Simulation summary

According to r2SCAN shifted to the HSE06 gap with spin–orbit coupling, PbBiO2At in I4mm has a calculated excess of the optical onset over the energy gap of 0.10 eV, a photon energy at which the direct absorption coefficient reaches 10 μm⁻¹ of 2.08 eV, an absorption coefficient at 589 nm from direct transitions of 11 per μm and a maximum theoretical PV efficiency for a 0.5-micrometer-thick absorber (direct absorption only) of 29.3 %.
At the r2SCAN+rVV10 shifted to the HSE06 gap level, BaCu2P2Se6 in P-1 shows a calculated excess of the optical onset over the energy gap of 0.25 eV, a photon energy at which the direct absorption coefficient reaches 10 μm⁻¹ of 2.64 eV, an absorption coefficient at 589 nm from direct transitions of 0.00 per μm and a maximum theoretical PV efficiency for a 0.5-micrometer-thick absorber (direct absorption only) of 15.3 %.